With HSE06, we obtain for LiFe(O₂)₂ (P4₂/n) a volume of 13.6 Å³ per atom.
With rev-vdW-DF2, we obtain for NiGaSe₂ (I4̄2d) a volume of 21.5 Å³ per atom.
Calculations on Li₇Mn₂₀O₄₀ (Cm) with r2SCAN+U yield a volume of 10.4 Å³ per atom.
Calculations on Cu₂Mo₂O₅ (R3̄m) with r2SCAN yield a volume of 11.4 Å³ per atom.
With r2SCAN, we obtain for Co2CuGe3 (P212121) a volume of 13.5 Å³ per atom.
Calculations on CsLaGe (Pnma) with r2SCAN yield a volume of 36.7 Å³ per atom.
Calculations on Ca4RuO6 (R-3c) with r2SCAN yield a volume of 12.7 Å³ per atom.
With r2SCAN+rVV10, we obtain for ordered Ge₀.₅Si₀.₅Se₂ (P2₁/c) a volume of 29.2 Å³ per atom.
Calculations on Ga₂Ge₃Bi₅ (R3̄m) with r2SCAN+rVV10 yield a volume of 30.5 Å³ per atom.
Calculations on Fe₃(OH)₉·H₂O (R3) with r2SCAN+U+rVV10 yield a volume of 8.6 Å³ per atom.
Calculations on ScAs₃Se₆ (C2/c) with r2SCAN+rVV10 yield a volume of 25.4 Å³ per atom.
With r2SCAN+U+rVV10, we obtain for Bi₂NiO₅ (C2/c) a volume of 14.1 Å³ per atom.
With r2SCAN, we obtain for Fe₄Ge₃ (P3̄m1) a volume of 14.6 Å³ per atom.
With r2SCAN+U, we obtain for NiAu₂ZrO₄ (Pm) a volume of 13.1 Å³ per atom.
Calculations on Ag₂CuSbO₄ (P4₁22) with r2SCAN+rVV10 yield a volume of 13.1 Å³ per atom.
Calculations on Pt₅CuIn₄ (Pmm2) with BEEF-vdW yield a volume of 19.0 Å³ per atom.